DFT results

Formula	Symmetry	System	Method	Density of states within about 0.4 eV of the Fermi energy [states/eV per atom]
Al4Zr2C5	R-3m	Pt substituting for Al (site 2 of 2), 6.25% Pt	SOGGA	0.200